First-principles data

Q: What does SevenNet-0+D3(BJ) (machine-learned potential) give for Ge2 O8 Sc1 Ta1 in I-4m2?
A: The average volume per atom is 11.4 Å3/atom.

Q: What does DFT (PBEsol) give for Cd3 Hg3 Se1 Te5 in P3m1?
A: The K0 is 42 GPa.

Q: What does DFT (r2SCAN) give for Co1 Ni6 Pd1 in Cmmm?
A: The lattice parameter a is 5.027 Å, the b is 7.053 Å and the lattice parameter c is 5.052 Å.

Task: estimate the HSE06+D3(BJ) result for selenium on the tellurium site (SeTe) (site 1 of 3) in Sb4 Te3 in R-3m (16.7% Se-doped).
Answer: computed E_LUMO − E_HOMO 0.117 eV

Q: What does MS-B86bl give for CaNi2O5 in Cmcm (remark: not the ground state)?
A: The near-Fermi-level density of states (DOS, window half-width ≈ 0.4 eV) is 0.291 states/eV per atom, the spin polarization P close to the Fermi level is -4.62 % and the maximum site-projected spin moment is 1.070 μ_B.

Task: estimate the SevenNet-0 (machine-learned potential) result for the (100) surface of Ni5Ge in Cmmm (5.3 Å film).
Answer: surface formation energy 1.72 J/m2

Q: What does HSE12s give for a neutral carbon interstitial defect (C(i)) in Al3 Ba1 Fe1 in Pm-3m (35-atom supercell)?
A: The near-Fermi-level density of states (DOS, window half-width ≈ 0.4 eV) is 0.259 states/eV per atom.

Task: estimate the DFT (PBEsol) result for the (110) surface plane of Ag4 Au1 in I4/m (t_film = 9.1 Å).
Answer: surface formation energy 1.21 J/m2